Computed values

compound	symmetry	case	functional	remark	result
Cs4KNaAs2	P-6m2, hexagonal	-	MS1	doubtful	direction-averaged hole mass m_h (harmonic mean) 2.586 m₀
BaScAu	P4/nmm	(100) surface, 7.2 Å film	DFT (PBEsol)	-	N(E) within ~0.2 eV of E_F 1.735 states/eV per atom